Simulation summary

| Formula | Case | Functional | Remark | Result |
|---|---|---|---|---|
| amorphous Al₂O₃ surface at a coverage of 7.2 F atoms per nm² | surface Al atom (bonded to F and 4 O, and to Cl of the adsorbate; 1.9 Å below the adsorbate-free surface's top heavy atom) beside intact adsorbed Cl2, surface coverage 0.90 nm⁻² | r²SCAN+rVV10 | one small patch, and a learned potential made the glass; the surface is metastable, as it has a lower form | aluminum–fluorine bond length 1.80 Å; d_min(Al–O) 1.82 Å; longest Al–O bond length 1.97 Å; surface–adsorbate Al–Cl bond length 2.63 Å |
| AlN(0001) with a 3:4 ratio of adsorbed F to top-layer Al | surface Al atom (bonded to F and 3 N; 1.7 Å below the adsorbate-free surface's top heavy atom) beside intact adsorbed NH3, surface coverage 1.00 nm⁻² | r²SCAN+rVV10 | the slab has an unscreened polarization field; a bond of the surface opens | aluminum–fluorine bond length 1.67 Å; d_min(Al–N) 1.90 Å; longest Al–N bond length 1.92 Å |